DFT results

r2SCAN gives C at the (20-21)[1-210] symmetric tilt grain boundary of hcp Ru (Γ = 1/0.72 atoms/nm²) (remark: not checked against measurements; the host has moments that may be an artifact) an interstitial free-surface segregation energy relative to bulk Ru, solute left where the cleavage places it (negative when bound) of -1.29 eV.
ωB97M-V//ωB97X-D3(BJ) gives the gas-phase dissociation OiPr → Me2CO + H (parent molecule: isopropoxyl radical) (remark: not checked against measurements) a dissociation energy at 0 K of 0.46 eV.
DD-r2SCAN gives S_C in 4H-silicon carbide (hexagonal C site, spin moment 0 μB in charge state +2 and 1 μB in charge state +1) a (2+/1+) charge transition level above the VBM of 2.68 eV and a (2+/1+) charge transition level below the CBM of 0.82 eV.
r2SCAN+rVV10 predicts that layered hexagonal (held flat) ZnO with Cd on 8.33% of the cation sites (stress-free, one quasi-random Zn44Cd4O48 cell) (remark: not checked against measurements) has an a of 3.445 Å and a c-axis lattice constant of 4.482 Å.
ωB97M-V/C-PCM//B3LYP-D4 gives the aqueous cleavage of the Si-P bond of SiH2(OH)-PH2 (a cluster model of phosphorus-doped silicon) by OH⁻ (3 additional explicit water molecules, 1 M etchant, associative mechanism) (remark: this method missed its lab check) a free energy of the product complex with respect to the isolated reactants at 25 °C of -79.4 kJ/mol.
r2SCAN molecular dynamics gives one impact of a neutral 14.3 eV Xe atom on adsorbate-free Pt(111) (polar angle of incidence 45°, impact parameters of 1.53 Å and 1.54 Å with respect to two first-layer Pt atoms, surface temperature 0 K, depth counted downward from the top host atom) (remark: one trajectory, not a mean) an instantaneous separation r between the projectile and its nearest neighbour at 1.3 fs of 4.45 Å, an instantaneous separation r between the projectile and its nearest neighbour at 16.5 fs of 4.02 Å, an instantaneous separation r between the projectile and its nearest neighbour at 30.6 fs of 3.69 Å, an instantaneous separation r between the projectile and its nearest neighbour at 44.8 fs of 3.29 Å, an instantaneous separation r between the projectile and its nearest neighbour at 59 fs of 2.73 Å and an instantaneous separation r between the projectile and its nearest neighbour at 73.6 fs of 2.25 Å.
PBE0-D4//rev-vdW-DF2 predicts that solid Zn(hfac)2 (molecular crystal, SG C2/c, 4 f.u./primitive cell, disordered structure treated as ordered) (remark: the same calculation in rev-vdW-DF2 missed its lab check on differences between like compounds) has an electronic sublimation energy (no vibrational corrections) of 98.1 kJ/mol, an enthalpy of sublimation at 298 K of 92.4 kJ/mol and a change in D4 dispersion energy on sublimation (static, gas minus crystal) of 110.4 kJ/mol.
r2SCAN predicts that the V_Al-N_O associate in θ-alumina (C2/m) (charge +3, at a 3-fold site of O, Cs symmetry, atom: the defect's N, with 3 O as neighbours) has a highest local vibrational mode (LVM) frequency with only this atom allowed to move of 980 cm^-1, a middle principal Einstein frequency of the atom with the rest of the lattice held fixed of 899 cm^-1 and an Einstein wavenumber along the softest principal axis (all other atoms fixed) of 583 cm^-1.
r2SCAN+rVV10 with PBEsol's Born charges and ε∞ predicts that perovskite-phase SrTiO3 with 1 gallium substituted for titanium and 1 hydrogen interstitial for every 4 formula units (lowest-energy config. found, stress = 0, SG Pm, pseudocubic a ≤ b ≤ c, single domain, 0 K, const. strain) (remark: this method missed its lab check; functionals disagree over twofold along one direction; the cell is polar, so this may be a frozen ferroelectric's response; omits the quantum motion that keeps real SrTiO3 non-polar) has a smallest eigenvalue of the static dielectric tensor of 59.5, a middle eigenvalue of ε_static of 79.3 and a static dielectric constant κ along the highest-permittivity principal axis of 208.
RPBE gives the Mo(110)/BCC Ta(110) coincidence interface doped with S (one solute per 0.63 nm² of interface, lattice-matched at 9:8 surface cells with a 19.5° twist, mismatch strain of 1.1% and 1.1% taken up by Ta) (remark: the same calculation in r2SCAN missed its lab check; an idealized interface, with no sites tried inside the Ta; an atom of the conductor has entered the other material) a change in Griffith work of interfacial separation per solute atom (Rice-Wang, negative if embrittling), solute on the molybdenum fracture surface of -3.15 eV.
PBE0-D3(BJ)/SMD//B3LYP-D4 predicts that the aqueous reaction HF + SiF3(N(SiH3)2) → SiF4 + SiH3(NHSiH3) (undissociated molecules at 1 mol/L in pure water, no explicit solvent) (remark: checked against only a few measurements; the continuum hydrates HF too weakly) has a free energy of reaction ΔG_r (T = 25 °C) of -47.3 kJ/mol.
PBE0-D3(BJ) predicts that the gas-phase reaction Sn(hmds)2 + H2O → Sn(hmds)(OH) + SiMe3(NHSiMe3) (hmds: bis(trimethylsilyl)amido) (remark: not checked against measurements; the reactants first form a complex; the barrier from the reactants' complex may be much higher) has an apparent enthalpy barrier of the single step at 298 K, relative to infinitely separated reactants of -21.2 kJ/mol and a single-step activation entropy from isolated reactants at T = 298 K, p = 1 bar of -167 J/(mol K).